DFT results

HSE06 ΔSCF on r²SCAN geometries predicts that an O atom (of a hydroxyl; neighbours In at 2.12 Å (which has 5 O), In at 2.40 Å (5 O); H at 0.979 Å; 0.98 Å from the defect) at interstitial H (charge +1; as a hydroxyl; nearest metals In at 2.6 Å, In at 2.6 Å, In at 3.0 Å, Ga at 3.0 Å and Zn at 3.3 Å) in reduced-density amorphous InGaZnO4 (ρ = 4.75 g cm⁻³) (remark: a learned potential made the glass; without the cell's charged background, about 0.2 eV higher per unit of positive charge) has a core-level O 1s binding-energy shift (relative to its element's mean in the defect-free film) of 1.39 eV.